Computed values

The reaction O-H* + BMe3 → O-BMe2* + CH4 (first ligand exchange) on hydroxylated α-Al2O3(0001), with 15.3 bridging OH per nm² (1.37 nm² cell) was studied in transition-state theory on HSE06-D3(BJ)//r²SCAN+rVV10 (remark: r2SCAN+rVV10 missed its lab check on barriers), where its log_10 r for barrier crossing from the gas phase (r in s⁻¹ per unoccupied site, p = 1 Torr, T = 100 °C) equals -12.6, its log_10 r for barrier crossing from the gas phase (r in s⁻¹ per unoccupied site, p = 1 Torr, T = 200 °C) equals -10.2, its log_10 r for barrier crossing from the gas phase (r in s⁻¹ per unoccupied site, p = 1 Torr, T = 300 °C) equals -8.6, its log_10 r for barrier crossing from the gas phase (r in s⁻¹ per unoccupied site, p = 1 Torr, T = 400 °C) equals -7.5, its log10(k_f/s⁻¹) at 100 °C starting from the adsorbed pre-reaction complex equals -7.3 and its log10(k_f/s⁻¹) at 200 °C starting from the adsorbed pre-reaction complex equals -3.5.

the aqueous-phase ligand exchange [La(H3SiO4)(H2O)7]²⁺ + H3SiO4⁻ → [La(H3SiO4)2(H2O)6]⁺ + H2O (ligand, in any protonation state: silicate) was studied in r²SCAN-D4/SMD//B3LYP-D4 with no outer waters (remark: the same calculation in ωB97M-V/SMD missed its lab check; the method's mean absolute error on like measurements is 10.1 log units), where its log₁₀ K_bind (25 °C) equals 9.0.

Within DD-r²SCAN, a Mn-on-Si substitution in sinoite (disilicon dinitride oxide) (total magnetization (μB): 4 for q = -1, 5 for q = -2) (remark: such values missed their lab check) is found to have a vertical emission energy for radiative electron capture at charge state -1 of 2.55 eV, a vertical photoionization energy for electron emission from charge state -2 of 4.79 eV, a vertical transition energy for radiative hole capture, initial charge state -2 of 3.26 eV and an E_opt (vertical), hole photoionization to the valence band from charge -1 of 5.50 eV.

An ordered monolayer of the amine C18H39N (R-NH2 → RNH2*, R = octadecyl) on bare (10-10) surface of GaN (3.04 molecules per square nanometre, with 1 in the computational cell) was studied in optB88-vdW on rev-vdW-DF2 geometries (remark: this kind of calculation missed its lab check; such changes were mostly too negative; protons moved, so the layer isn't quite the equation's product), where its surface-dipole contribution to the work function change on coating (vacuum-level step, no band bending) equals -0.78 eV.

Within r2SCAN meta-GGA, W_Ni at the CSL interface between NiAl(110) and wurtzite AlN(000-1) with N termination of the AlN (1 solute per 0.93 nm², 8:11 surface unit cell match, twist angle 12.4°, AlN strain 3.7% and -2.7%) (remark: not checked against measurements; an idealized interface, with no sites tried inside the AlN) is found to have an E_seg at the most stable segregation site, relative to a substitutional site in bulk NiAl (negative if bound) of -1.12 eV.

Within optB88-vdW//rev-vdW-DF2, the reaction Ru(CO)4* → Ru(CO)3* + CO* on Ru/Si-terminated CsCl-type RuSi(110) precovered with 10.3 H per nm² (0.97 nm² surface supercell) (remark: the same calculation in rev-vdW-DF2 missed its lab check on clean surfaces' barriers; the layer rearranges into a higher form than its reference, and a lower one may exist; only an estimate, as no saddle converged) is found to have a saddle-point energy with respect to the gaseous reactant of -2.58 eV.

Within harmonic transition-state theory on RPBE//rev-vdW-DF2, the elementary step AlCl2I* → AlClI* + Cl* on the Al/Cu-terminated θ-CuAl2(101) surface is found to have a log10 of the rate constant of the forward reaction in s⁻¹ at 200 °C of 11.9, a log10 of the rate constant of the forward reaction in s⁻¹ at 300 °C of 12.1, a log10 of the rate constant of the forward reaction in s⁻¹ at 400 °C of 12.2, a log10 of the reverse rate coefficient in s⁻¹ per surface site at 300 °C, for unit coverages of the reacting species of 11.6 and a log10 of the reactive sticking probability at 300 °C of 0.0.

Within r²SCAN+rVV10, the reaction Cu(py)* + Br* → Cu vacancy + CuBr(py)(g) (py = pyridine) at a top Cu atom (originally bonded to 3 Br) on CuBr(110) surface (surface unit cell of 1.78 nm²) (remark: not checked against measurements; the whole slab distorted, so it may not be the real surface) is found to have an etch product desorption energy of 1.83 eV.

the reaction Ni(CH2CHCH2)2* → Ni(CH2CHCH2)* + CH2CHCH2* on Si-terminated NiSi2(111) precovered with 5.2 CH2CHCH2 per nm² (1.15 nm² cell) was studied in RPBE//rev-vdW-DF2 (remark: the surface itself rearranges; it may split as it lands; the layer has a lower arrangement that the search missed; the layer rearranges into a higher form than its reference, and a lower one may exist; the search may have missed a lower arrangement of the layer; the reactant is unbound in this method, so this means little), where its E_a from the adsorbed reactant equals 1.95 eV.

an extra Al atom in amorphous Ge2As3Se5 (charge +3, Fermi level at mid-gap, mean over cells' lowest sites) was studied in r²SCAN+rVV10 on r²SCAN geometries (remark: not checked against measurements; a learned potential made the glass; the guest binds to a flaw of the glass in some cells), where its incorporation energy with respect to bulk Al equals 0.50 eV and its incorporation energy relative to an isolated Al atom equals -3.23 eV.

Within r2SCAN meta-GGA, Os migration by the vacancy mechanism in Ru (space group P63/mmc) (on Ru's site, paired with a vacancy of Ru) is found to have a QTAIM (Bader) net atomic charge of Os at the saddle point of -0.04 e, a μ(Os) at the transition state of 0 μ_B, a relaxation volume at the saddle point of -1.1 Å³ and a nearest osmium-ruthenium distance at the transition state of 2.45 Å.

amorphous indium aluminum zinc oxide (In:Al:Zn = 3:1:2 in atomic ratio) with interstitial hydrogen (sample #1, 154 atoms) was studied in HSE06 hybrid DFT (remark: a learned potential made the glass; the activation energy is too high, to judge by measurements on In-Ga-Zn oxides), where its activation energy for long-range migration out of the deepest trap site, charge +1 equals 1.33 eV.

Within r2SCAN meta-GGA, cleavage through a sheet of interstitial H in the (10-10) plane of Si3N4 (space group P63/m) (β-Si3N4-type structure, 9.06 H per nm² or 2 per primitive cell of the plane, neutral cell, cut between atomic planes 1.24 Å apart, with Si outermost on both sides) (remark: the guest affects this cut only indirectly) is found to have a decohesion energy for complete rigid separation of 6.901 J/m².

interstitial H near the interface of SiO2 on relaxed Si0.75Ge0.25(001) (d = 8.6 Å from interface 1 into Si0.75Ge0.25, q = +1: 2 Si neighbours, q = -1: 1 Si neighbours) was studied in r2SCAN meta-GGA (remark: one site in one model; its depth differs with its charge; the same calculation in HSE06 missed its lab check), where its energy of the +1/-1 transition level relative to the valence-band edge of Si0.75Ge0.25 equals 0.31 eV.

Within LC-ωPBE-D3(BJ)/SMD//B3LYP-D4, the aqueous cleavage of the Si-O bond of Si(OH)3-OPO(OH)2 (a cluster model of phosphosilicate glass) by HO2⁻ (keeping its O-O bond) (3 further explicit waters, etchant at 1 mol/L, associative path) (remark: this method missed its lab check; the change with temperature is unreliable) is found to have a log10 of the Eyring rate constant per bond (s⁻¹) at 80 °C and 1 M etchant of 3.6.

Fe on In's site in InAlP2 (space group P-4m2) was studied in HSE06 hybrid DFT (remark: this method missed its lab check on levels), where its photoluminescence linewidth at 300 K for recombination of a conduction-band electron with the defect in charge state 0 equals 0.23 eV.

the gas-phase dissociative ionization e⁻ + Co(CO)2(NO)(PMe3) → Co(CO)2(NO) + PMe3⁺ + 2 e⁻ was studied in B2GP-PLYP-D3(BJ)//ωB97X-D3(BJ) (remark: not checked against measurements), where its thermodynamic threshold energy at 0 K equals 9.73 eV.

Within HSE06 hybrid DFT, the La-Nb pair (La_{Zr}–Nb_{Zr}) in monoclinic zirconium dioxide (lowest-energy configuration for each charge state) (remark: the supercell may bias an open shell's anisotropy; not checked against measurements) is found to have a biaxial strain coefficient of the formation energy ((001) plane, tensile strain positive) in charge state -1, Fermi energy at the valence-band maximum of -240 meV/% and a formation energy strain slope, uniaxial tension ∥ [100], q = -1, E_F − E_VBM = 0 of -99 meV/%.

Within HISS, a Ge dangling bond back-bonded to three Ge atoms near the GeO2/Ge(001) interface (1.5 Å into the Ge from interface 2, total charge 0, reaction: Ge-H + H2O → Ge-OH + H2) (remark: one path at one site in one model; not checked against measurements) is found to have a ΔE_IS relative to a lone neutral passivated DB and H2O gas of 0.01 eV and a saddle-point energy measured from the neutral passivated site and a gas-phase H2O molecule at infinite separation of 2.18 eV.

CH3O on I/Mo(321) at an I precoverage of 5.4 atoms/nm² (1.11 nm² surface supercell) was studied in rev-vdW-DF2, where its total net Bader charge summed over the adsorbate atoms equals -0.60 e, its ΔΦ_ads equals -0.24 eV and its highest unscaled harmonic adsorbate frequency ω_max equals 2991 cm^-1.

The Ga-La pair (Ga_{Hf}–La_{Hf}) in ordered Hf0.5Zr0.5O2 (space group Pc, no. 7) (polar orthorhombic phase, Hf and Zr in alternate (001) planes, charge -2, atom: O with 1 Ga at 1.91 Å, 1 Zr at 2.04 Å and 1 La at 2.30 Å, 1.9 Å from the defect) was studied in r²SCAN ΔSCF (remark: such values missed their lab check), where its O 1s core-level shift relative to the same site in the perfect crystal equals -0.51 eV, its O 1s BE shift referenced to the mean over O sites in the pristine host equals -0.73 eV, its O 1s initial-state CLS vs. the equivalent site in defect-free bulk equals -0.41 eV and its final-state term of the O 1s CLS (referenced to the equivalent site in the defect-free bulk) equals -0.10 eV.

Within optB88-vdW//rev-vdW-DF2, the reaction Si2H6* → SiH3SiH2* + H* on Si-terminated PtSi(011) (axes b < a < c) precovered with 6.3 Cl per nm² (1.58 nm² surface supercell) (remark: not checked against measurements; the surface itself rearranges) is found to have a ΔE_rxn (species adsorbed separately) of 0.39 eV.

Within LAK on r²SCAN geometries, an O atom (bonded to 1 In and 3 Ga at 1.89 to 2.21 Å) in amorphous phase of In-Ga-Zn-O with 1:4:1 cation stoichiometry (quenched, defect-free, sample ID 8) (remark: such values missed their lab check; a learned potential made the glass) is found to have a nuclear quadrupole coupling constant C_Q of ¹⁷O of -2.02 MHz.

Zn on Si's site next to interstitial Cr in diamond cubic Si (space group Fd-3m) (charge -1, spin 5/2, about C3v symmetry, nucleus: Si with 4 Si at 2.36 to 2.41 Å and 1 Cr at 2.77 Å, 2.77 Å from the atom with the most spin, mean of 3 alike) was studied in HSE06 hybrid DFT (remark: the isotropic part lacks core polarization), where its isotropic hyperfine constant a(²⁹Si) equals 1.50 MHz and its ²⁹Si anisotropic hyperfine parameter b (with A∥ = a + 2b) equals -1.27 MHz.

Within G0W0@ωB97X-D3(BJ)//ωB97X-D3(BJ), gaseous AsCl2(NiPr2) (name: dichloro(diisopropylamino)arsine) is found to have an E_B of occupied level 7 (numbered from the HOMO, degenerate levels grouped) of 12.5 eV, an E_B of occupied level 8 (numbered from the HOMO, degenerate levels grouped) of 12.7 eV, an E_B of occupied level 9 (numbered from the HOMO, degenerate levels grouped) of 13.0 eV, an E_B of occupied level 10 (numbered from the HOMO, degenerate levels grouped) of 13.3 eV, an E_B of occupied level 11 (numbered from the HOMO, degenerate levels grouped) of 13.7 eV and an E_B of occupied level 12 (numbered from the HOMO, degenerate levels grouped) of 13.8 eV.

Within HSE06 hybrid DFT, Sb on S's site in Zn4SeS3 (space group P-43m) (an ordered alloy) (remark: not checked against measurements) is found to have a ZPL (e⁻ capture at q = 0) of 1.62 eV, a Franck–Condon shift for electron capture at charge 0 of 0.49 eV, a mean phonon energy ħω for electron capture at q = 0 of 25 meV, a lower bound on the electron–phonon coupling strength (Huang–Rhys S) for electron capture at defect charge 0 of 19.6, a classical energy barrier to non-radiative electron capture by the defect in charge state 0 of 0.65 eV and a peak emission energy E_em for electron capture at charge 0 (if radiative) of 1.13 eV.

An In atom (bonded to 5 O; 3.97 Å from the defect) at an O vacancy holding one H (charge -1; as H on metal; the missing O was bonded to 2 In, 1 Ga and 1 Zn; nearest metals In at 1.7 Å, Zn at 2.2 Å, Ga at 2.3 Å, In at 3.1 Å and Ga at 3.4 Å) in amorphous In-Ga-Zn oxide (In:Ga:Zn = 2:3:1) was studied in HSE06 on r²SCAN geometries (remark: such values missed their lab check, which had only other elements; a learned potential made the glass; it may ionize in a larger cell; metals trap two of the electrons, and in HSE06 such forms are almost never as stable as charge +1; the sign means little, as η is near 1), where its nuclear quadrupole interaction constant C_Q(¹¹⁵In) equals 229 MHz.

Within HSE06 on r²SCAN geometries, AlP (F-43m) with Sn on 1.56% of the Al sites (3.8×10²⁰ cm⁻³) (periodic array of neutral dopants, at the undoped r2SCAN lattice, no spin-orbit coupling) (remark: this method missed its lab check) is found to have an E_F − E_VBM of 2.491 eV, an optical effective mass of electrons m*_opt of 0.377 m₀ and an ω_p (unscreened) of 1.18 eV.

Within rev-vdW-DF2, the bond-breaking step that turns adsorbed Al(CH3)Cl2 into adsorbed Al(CH3)Cl plus chlorine adatom on Al/Ru-terminated RuAl(110) (remark: this method missed its lab check) is found to have an E_a from the adsorbed reactant of 0.12 eV and a saddle-point energy with respect to the gaseous reactant of -2.01 eV.

Within r²SCAN+rVV10//rev-vdW-DF2, splitting of Hf(CH2)(CH3)* into Hf(CH3)* + CH2* on the mixed hafnium/nitrogen-terminated HfN(100) surface (remark: the same calculation in rev-vdW-DF2 missed its lab check) is found to have an E_a from the adsorbed reactant of 1.67 eV.

perovskite BaZrO3 with 1 Mg for Zr and 2 Ta for Zr in 8 formula units (lowest arrangement found, stress-free, space group P4/m) was studied in DFT (PBEsol) (remark: not checked against measurements), where its calculated energy band gap equals 2.9 eV.

gaseous MeC≡CMe (name: 2-butyne) was studied in binary-encounter-Bethe (BEB) theory on G0W0 levels//ωB97X-D3(BJ) (remark: not checked against measurements), where its total electron impact ionisation cross-section at 70 eV equals 10.4 Å², its total electron impact ionisation cross-section at 100 eV equals 10.0 Å², its total electron impact ionisation cross-section at 200 eV equals 7.85 Å², its total electron impact ionisation cross-section at 500 eV equals 4.56 Å² and its total electron impact ionisation cross-section at 1000 eV equals 2.76 Å².